DFT results

Crystal, Method, Remark, log₁₀ of the forward rate constant kf (s⁻¹) at 200 °C, log₁₀ of the forward rate constant kf (s⁻¹) at 300 °C, log₁₀ of the forward rate constant kf (s⁻¹) at 400 °C, "log₁₀(k_−1/s⁻¹), reverse step, per site with θ = 1 for each reacting adsorbate, T = 300 °C"
the reaction CHNH* → CH* + NH* on Mo(321), harmonic transition-state theory on r²SCAN+rVV10//rev-vdW-DF2, the same calculation in rev-vdW-DF2 missed its lab check on barriers, 7.3, 8.3, 9.1, -2.0